Computed values

At the r²SCAN level, trigonal Y$_{3}$PdIn$_{2}$ [P$\bar{3}$m1, No. 164] shows a density of states within about 0.2 eV of the Fermi energy of 0.634 states/eV per atom. At the GGA-PBEsol level, ZrFe5O3 [P31m] shows a density of states within about 0.2 eV of the Fermi energy of 0.823 states/eV per atom, a spin polarisation of the electronic states near the Fermi level of -77.43 % and a largest atomic spin magnetic moment of 2.846 Bohr magnetons. At the GGA-PBEsol level, tetragonal NbMnRu$_{2}$ [P4/mmm, No. 123] shows a density of states within about 0.2 eV of the Fermi energy of 0.520 states/eV per atom, a mean Fermi velocity ⟨v$_{F}$⟩ of 4.006 10⁵ m/s, a spin polarisation of the electronic states near the Fermi level of 33.06 %, a shear modulus (VRH average) of 108.9 GPa, a Young's modulus (Voigt–Reuss–Hill average) of 284.4 GPa and an elastic constant C$_{11}$ of 378.0 GPa. At the GGA-PBEsol level, hexagonal Ba2AgCuAs2 [P-6m2] shows a density of states within about 0.2 eV of the Fermi energy of 0.083 states/eV per atom, a shear modulus (VRH average) of 33.18 GPa, a Young's modulus (Voigt–Reuss–Hill average) of 83.04 GPa, an elastic constant C$_{11}$ of 114.2 GPa, an elastic constant C$_{12}$ of 38.60 GPa and an elastic constant C$_{13}$ of 33.21 GPa.